{"compound": "BAlIn2N3P", "space_group": "Amm2", "method": "HSE12s", "remark": "doubtful: it includes the strain energy of another functional's geometry", "energy of mixing from BAl3N3P and BIn3N3P in the Amm2 structure [meV/atom]": 68.99}